Simulation summary

compound	space group	theory	incompressibility [GPa]
Lu3AgN	Pm-3m, No. 221	r2SCAN	102